Computed values

## Sc10Ge4N3 in I4/mmm, F_N (site 1 of 2), 1 in every 6 substituted
r2SCAN results
density of states N(E) averaged over approximately E_F ± 0.4 eV: 0.671 states/eV per atom

## Ge3Si2C in I-4m2, V_Si^{0}, 54-atom simulation cell
HISS results
density of states N(E) averaged over approximately E_F ± 0.4 eV: 0.050 states/eV per atom

## V3Mo4 in R-3, Cr_Mo (next to 2 Mo and 6 V), 1 in every 16 substituted
HSE06 results
density of states N(E) averaged over approximately E_F ± 0.4 eV: 0.587 states/eV per atom

## rock-salt GaTe in Fm-3m, Ni substituting for Ga, 1 in 16
HSE06 results
density of states N(E) averaged over approximately E_F ± 0.4 eV: 0.348 states/eV per atom

## SrMg3Ag2 in P6/mmm, neutral Mg vacancy, 36-atom cell
HSE12 results
density of states N(E) averaged over approximately E_F ± 0.4 eV: 0.426 states/eV per atom

## SnSi4CGe4 in I-4m2, P_C, 1 in every 5 substituted
PBEsol results
density of states N(E) averaged over approximately E_F ± 0.4 eV: 0.178 states/eV per atom

## Ga5AlN3As3 in P3m1
LAK results
density of states N(E) averaged over approximately E_F ± 0.4 eV: 0.065 states/eV per atom

## Lu2Sc2In2O in Fmmm
MS-PBEl results
density of states N(E) averaged over approximately E_F ± 0.4 eV: 0.449 states/eV per atom